Calculated properties

[HSE06] monoclinic AlAs3Ga2InSb (Pm) (remark: doubtful: it includes the strain energy of another functional's geometry): AlInGa2Sb4–AlInGa2As4 mixing energy (Pm endmembers as reference) = 4.018 meV/atom